Computed values

compound; space group; system; method; remark; result; expt.
TiTaMo2; Fm-3m, no. 225; -; EAM (force field); -; "shear modulus (Hill average) 86.34 GPa; Young's modulus (Hill average) 227.1 GPa; elastic constant C11 296.0 GPa; elastic constant C12 158.7 GPa; elastic constant C44 100.6 GPa; Poisson's ratio (Hill average) 0.315"; -
Sc4NiPd3Sb4; P-43m, no. 215; -; DFT-PBEsol; -; "shear modulus (Hill average) 55.68 GPa; Young's modulus (Hill average) 143.3 GPa; highest zone-centre vibration of the computed cell 245.7 cm⁻¹; energy of mixing from ScNiSb and ScPdSb in the F-43m structure 6.183 meV/atom; Poisson's ratio (Hill average) 0.287; longitudinal speed of sound in a polycrystal 5.101 km/s"; -
InB3N4; P-43m, no. 215; -; DFT-PBEsol; -; "shear modulus (Hill average) 151.0 GPa; Young's modulus (Hill average) 383.5 GPa; highest zone-centre vibration of the computed cell 991.7 cm⁻¹; energy of mixing from BN and InN in the F-43m structure 700.7 meV/atom; Poisson's ratio (Hill average) 0.270; Vickers hardness (empirical estimate) 22.80 GPa"; -
L10 NiCu; -; -; PET-OMAD-S (machine-learned potential); -; "shear modulus (Hill average) 67.35 GPa; Young's modulus (Hill average) 180.7 GPa; elastic constant C11 314.6 GPa; elastic constant C12 92.98 GPa; elastic constant C13 164.0 GPa; elastic constant C33 237.6 GPa"; Cu0.5Ni0.5 (alloy, Fm-3m): Young's modulus = 200 GPa (film, homogeneous annealed foil, (111) texture, in-plane, microtensile test)
fcc Au; -; at 3 GPa; PET-OMAD-S (machine-learned potential); -; "shear modulus (Hill average) 21.14 GPa; Young's modulus (Hill average) 60.99 GPa; elastic constant C11 194.4 GPa; elastic constant C12 167.7 GPa; elastic constant C44 28.78 GPa; Poisson's ratio (Hill average) 0.443"; "Au (Fm-3m) at ambient pressure: C12 = 163.8 GPa (single crystal), Poisson's ratio = 0.42 (hard drawn); Au (fcc, Fm-3m) at ambient pressure: shear modulus = 27 GPa, Young's modulus = 78 GPa, C11 = 186 GPa, C44 = 42 GPa (298 K)"
KNaTe; P4/nmm, no. 129; -; DFT-PBEsol; -; "shear modulus (Hill average) 9.80 GPa; Young's modulus (Hill average) 24.86 GPa; elastic constant C11 33.23 GPa; elastic constant C12 6.31 GPa; elastic constant C13 13.17 GPa"; -
Nb2RuC; P63/mmc, no. 194; -; MACE-MPA-0 (machine-learned potential); -; "shear modulus (Hill average) 68.66 GPa; Young's modulus (Hill average) 186.7 GPa; elastic constant C11 340.9 GPa; elastic constant C12 157.4 GPa; elastic constant C13 169.8 GPa; elastic constant C33 318.8 GPa"; -
Mg8Pb3Si; Pm-3m, no. 221; -; DFT-PBEsol; -; "shear modulus (Hill average) 26.06 GPa; Young's modulus (Hill average) 65.07 GPa; highest zone-centre vibration of the computed cell 287.5 cm⁻¹; energy of mixing from Mg2Pb and Mg2Si in the Fm-3m structure 16.32 meV/atom; Poisson's ratio (Hill average) 0.248; longitudinal speed of sound in a polycrystal 4.084 km/s"; -
B2 YMg; Pm-3m, no. 221; -; PET-OMAD-S (machine-learned potential); -; "shear modulus (Hill average) 21.43 GPa; Young's modulus (Hill average) 54.70 GPa; elastic constant C11 51.54 GPa; elastic constant C12 35.35 GPa; elastic constant C44 40.14 GPa; Poisson's ratio (Hill average) 0.276"; shear modulus = 26.8 GPa (Voigt average from measured stiffnesses), C11 = 53.3 GPa, C12 = 36.4 GPa, C44 = 39 GPa
TiWPtCu; P4mm; -; PET-OMAD-S (machine-learned potential); doubtful: the cell is unstable against strain in DFT; "shear modulus (Hill average) 57.92 GPa; Young's modulus (Hill average) 159.3 GPa; elastic constant C11 242.1 GPa; elastic constant C12 227.0 GPa; elastic constant C13 158.1 GPa; elastic constant C33 343.2 GPa"; -
hexagonal NbB2; -; -; PET-OMAD-S (machine-learned potential); -; "shear modulus (Hill average) 184.1 GPa; Young's modulus (Hill average) 444.4 GPa; elastic constant C11 523.2 GPa; elastic constant C12 99.28 GPa; elastic constant C13 175.4 GPa; elastic constant C33 344.4 GPa"; Young's modulus = 637 GPa (298 K)
zinc-blende InSb; -; -; PET-OMAD-S (machine-learned potential); -; "shear modulus (Hill average) 23.34 GPa; Young's modulus (Hill average) 60.36 GPa; elastic constant C11 69.50 GPa; elastic constant C12 38.23 GPa; elastic constant C44 30.53 GPa; highest zone-centre vibration of the computed cell 175.2 cm⁻¹"; shear modulus = 23 GPa (isotropic average), Young's modulus = 61.9 GPa (zincblende, isotropic polycrystal average), C11 = 64.72 GPa (single crystal, 300 K), C12 = 36.45 GPa (zincblende), C44 = 31 GPa
antiperovskite Rb3AuO; -; -; DFT-PBEsol; -; "shear modulus (Hill average) 9.87 GPa; Young's modulus (Hill average) 24.98 GPa; elastic constant C11 37.67 GPa; elastic constant C12 7.81 GPa; elastic constant C44 7.44 GPa; Poisson's ratio (Hill average) 0.266"; -
MgLu; R-3m, no. 166; -; PET-OMAD-S (machine-learned potential); -; "shear modulus (Hill average) 23.55 GPa; Young's modulus (Hill average) 60.60 GPa; elastic constant C11 96.52 GPa; elastic constant C12 29.14 GPa; elastic constant C13 16.26 GPa; elastic constant C33 109.3 GPa"; -
Mg5Al3; Amm2; -; DFT-PBEsol; doubtful; "shear modulus (Hill average) 24.49 GPa; Young's modulus (Hill average) 63.33 GPa; energy of mixing from Mg and Al in the P63/mmc structure 11.00 meV/atom; Poisson's ratio (Hill average) 0.293; longitudinal speed of sound in a polycrystal 6.266 km/s; transverse speed of sound in a polycrystal 3.391 km/s"; -
MoP; I41md, no. 109; -; PET-OMAD-S (machine-learned potential); -; "shear modulus (Hill average) 89.91 GPa; Young's modulus (Hill average) 237.4 GPa; elastic constant C11 331.6 GPa; elastic constant C12 197.9 GPa; elastic constant C13 162.6 GPa; elastic constant C33 287.2 GPa"; -